First-principles data

1. SnAg$_2$SrS$_3$Se (P1, #1): r2SCAN volume 24.8 Å³ per atom
2. LaLiCdAs2 (P3m1): PET-OMAD-S (machine-learned potential) energy of formation -0.90 eV per atom
3. InGa$_5$P$_2$Bi$_4$ (P3m1, #156): MACE-MPA-0 (machine-learned potential) volume 29.6 Å³ per atom
4. Ge4SPoTe2 (Fmm2), +0.8% biaxial strain in the (001) plane: PBEsol energy relative to the unstrained cell 1.018 meV/atom, mean in-plane stress, positive in tension 0.853 GPa
5. Mn$_5$Si$_3$ (P6$_3$/mcm, #193), biaxially strained by +0.5% in the (0001) plane: revTPSS calculated band gap 0.00 eV [lab value: unstrained Mn5Si3 (P63/mcm): band gap 0 eV (metallic, no gap)]
6. Ni$_2$Pt$_3$Fe$_2$ (I4mm, #107): EAM (force field) (remark: doubtful: it relaxed to a cell whose proportions differ from the given one's by over 8%) elastic constant C44 105.3 GPa, Poisson's ratio (Hill average) 0.387, longitudinal speed of sound in a polycrystal 3.914 km/s, transverse speed of sound in a polycrystal 1.681 km/s, elastic Debye temperature 244.8 K
7. AlInNa$_2$Te$_4$ (I-4, #82): PBEsol elastic Debye temperature 117.9 K
8. NiCrMo$_2$N (P4/mmm, #123): MACE-MPA-0 (machine-learned potential) (remark: without LO-TO splitting) top optical phonon 496 cm⁻¹